compound  symmetry  functional  remark  result
CdIn2GeN4  Pmn21  r²SCAN  -  density 6.81 g/cm³; energy above competing phases -3 meV/atom; cohesive energy 3.70 eV/atom
orthorhombic intermetallic LaThCo4  Pmmm, no. 47  r²SCAN  78% if the elements aren't told apart  share of the equilibrium shape on its main form of face 52 %